Compound; System; Functional; Remark; Result
amorphous WO3 with 4.1 OH per nm² (a model of tungsten's native oxide); "reaction O-H* + Hf(NMe2)4 → O-Hf(NMe2)3* + HNMe2 (Hf(NMe2)4 = tetrakis(dimethylamido)hafnium) at a full inhibitor layer of (dimethylamino)trimethylsilane (bound by SiMe3(NMe2) + H* → SiC3H9* + C2H7N; 2.7 per nm²), less one molecule per cell,, 1.46 nm² cell"; optB88-vdW//r2SCAN+rVV10; "not checked against measurements; may be too low, as electrons probably enter the slab's coarsely sampled conduction band; one patch of a glass that a learned potential made"; "energy of the adsorbed products relative to the separated reactants -0.53 eV; energy of the separated products relative to the separated reactants -0.41 eV"
clean (100) surface of TiN; "reaction Zr(NMe2)4 → C8H23N4Zr* + H* (by C-H scission, on the surface's metal atoms; Zr(NMe2)4 = tetrakis(dimethylamido)zirconium), 1.16 nm² supercell"; r2SCAN+rVV10; not checked against measurements; energy of the adsorbed products relative to the separated reactants -3.23 eV
the reaction C2H5* + O* → CH3CH* + OH* on Ni(111); -; r2SCAN+rVV10//rev-vdW-DF2; not checked against measurements; reaction energy with each species adsorbed separately -0.12 eV
Langmuir–Hinshelwood step CoH* + H* → Co* + H₂* on Si-terminated CoSi₂(111); -; rev-vdW-DF2; this method puts whole depositions too far uphill; reaction energy with each species adsorbed separately 0.52 eV
the reaction Co(iPr-amd)2* → Co(iPr-amd)* + iPr-amd* on Al/Co-terminated CoAl(110); iPr-amd: N,N'-diisopropylacetamidinate; r2SCAN+rVV10//rev-vdW-DF2; "this method puts whole depositions too far uphill; the energy of spin polarization is rev-vdW-DF2's; the program warned about an electronic state; may be off by tenths of an eV, from the treatment of spin; may be bound too weakly, as this method favours another spin; the slab's lower magnetic state isn't used"; reaction energy with each species adsorbed separately -1.50 eV
B–N bond scission of BN* to B* + N* over the Si termination of NbSi₂(101̄2); -; optB88-vdW//rev-vdW-DF2; "not checked against measurements; the surface itself rearranges"; reaction energy with each species adsorbed separately -0.15 eV
a-Al₂O₃ slab with 7.2 surface OH per nm²; "reaction O-[C3H9Si]* + AlMe2(OiPr) → O-AlMe(OiPr)* + [C3H9Si]Me (AlMe2(OiPr) = isopropoxodimethylaluminium) at a full inhibitor layer of (dimethylamino)trimethylsilane (bound by SiMe3(NMe2) + H* → SiC3H9* + C2H7N; 2.7 per nm²), less one molecule per cell,, 1.11 nm² supercell"; HSE06-D3(BJ)//r2SCAN+rVV10; "not checked against measurements; one patch of a glass that a learned potential made; the slab has a lower form"; "energy of the adsorbed products relative to the separated reactants -1.16 eV; energy of the separated products relative to the separated reactants -0.59 eV"
elementary step SiBr₃I* + * → SiBr₃* + I* on tetragonal WSi₂(112) with Si termination; -; RPBE//rev-vdW-DF2; "not checked against measurements; an adsorbate has partly split"; reaction energy with each species adsorbed separately -1.53 eV
amorphous HfO2 with 6.7 OH per nm²; "reaction [C5H9O2]* + Hf(NMe2)4 → NMe2* + [C5H9O2]Hf(NMe2)3* (Hf(NMe2)4 = tetrakis(dimethylamido)hafnium) at a full inhibitor layer of pivalic acid (bound by tBuCOOH + OH* → C5H9O2* + H2O; 3.3 per nm²), less one molecule per cell,, 1.19 nm² cell"; rev-vdW-DF2//r2SCAN+rVV10; "not checked against measurements; in the adsorbed product the ligand only bridges to the surface; one patch of a glass that a learned potential made"; energy of the adsorbed products relative to the separated reactants -0.24 eV
hydrogen transfer from adsorbed SiH₃F to the Si-terminated (101̄1) surface of hexagonal MoSi₂ to form adsorbed SiH₂F; -; optB88-vdW//rev-vdW-DF2; "not checked against measurements; the surface itself rearranges; a pose with a barely broken bond is lower"; reaction energy with each species adsorbed separately -0.75 eV
the reaction CHCHCHC* → CHCHC* + CH* on Al/Sc-terminated Al3Sc(111); -; rev-vdW-DF2; not checked against measurements; reaction energy with each species adsorbed separately 0.61 eV
the reaction Cu(acac)2* → Cu(acac)* + acac* on Al-terminated θ-CuAl2(001) precovered with 10.9 O per nm²; 1.83 nm² cell, acac: acetylacetonate; r2SCAN+rVV10//rev-vdW-DF2; "this method puts whole depositions too far uphill; the surface itself rearranges; the layer rearranges into a lower form than its reference; an adsorbed state may be short-lived; it may split as it lands; a bond is so stretched that an adsorbate may be little more than its pieces; the layer rearranges into a higher form than its reference, and a lower one may exist; the layer has a lower arrangement that the search missed"; reaction energy with each species adsorbed separately -1.66 eV
amorphous Ta2O5 with 4.7 OH per nm²; "reaction O-H* + HfCl4 → O-HfCl3* + HCl at a full inhibitor layer of butanethiol (bound by BuSH + OH* → C4H9S* + H2O; 3.1 per nm²), less one molecule per cell,, 1.27 nm² cell"; optB88-vdW//r2SCAN+rVV10; "not checked against measurements; one patch of a glass that a learned potential made; the slab has a lower form"; energy of the adsorbed products relative to the separated reactants -1.12 eV
organosilicate glass (SiCOH) with CH3/Si = 1/3 (Si₃₀C₁₀O₅₅H₃₀ model); reaction Si-CH3 + H2O → Si-OH + CH4 of one molecule with one Si-CH3 bond, lowest value found among bonds of this type; r2SCAN+rVV10; "this method missed its lab check on reaction energies; the glass is a bond-switching model"; E_products − E_reactants (free molecule and empty glass as reactants, byproduct removed to the gas phase) -1.43 eV
dissociation of adsorbed Rh(acac)3 into adsorbed Rh(acac)2 and adsorbed acac on Rh(111); acac: acetylacetonate; RPBE//rev-vdW-DF2; this method puts whole depositions too far uphill; reaction energy with each species adsorbed separately -0.33 eV
CHOH* → COH* + H* on the Si-terminated Mo₃Si(110) surface; -; r2SCAN+rVV10//rev-vdW-DF2; not checked against measurements; reaction energy with each species adsorbed separately 0.55 eV